Computed values

Crystal; Space group; Method; Remark; Enthalpy of mixing ΔH_mix from the I4/mcm end members AgAuF4 and NaAuF4 [meV atom⁻¹]
AgAu2F8Na; I422; LDA; doubtful: it includes the strain energy of another functional's geometry; 1.427